Computed values

Y,Ce-codoped polar orthorhombic (Pca2_1) HfO₂ with Y on 6.25% and Ce on 3.12% of the cation sites and compensating vacancies on 1.56% of the O sites, σ = 0, Hf₂₉Y₂CeO₆₃ SQS (one configuration), monodomain, direction 1 = longest axis, direction 3 = +P defined from the fluorite structure by DFT-PBEsol (remark: not checked against measurements) → piezoelectric constant d33 -2.0 pm/V, piezoelectric constant d31 -1.8 pm/V, piezoelectric constant d32 -2.2 pm/V, piezoelectric constant d15 -1.8 pm/V, piezoelectric constant d24 7.9 pm/V, piezoelectric constant d33,f of a clamped film (along c) -3.36 pm/V
Sc/P co-substituted Pca2₁ Hf₀.₅Zr₀.₅O₂ (Sc on 9.38% of cation sites, P on 9.38% of cation sites), σ = 0, Hf₁₃Zr₁₃Sc₃P₃O₆₄ SQS (one configuration), monodomain, direction 1 = longest axis, direction 3 = +P defined from the fluorite structure by DFT-r2SCAN (remark: not checked against measurements) → piezoelectric constant d33 2.5 pm/V, piezoelectric constant d31 -2.8 pm/V, piezoelectric constant d32 -3.9 pm/V, piezoelectric constant d15 0.7 pm/V, piezoelectric constant d24 12.2 pm/V, piezoelectric constant d33,f of a clamped film (along c) -0.10 pm/V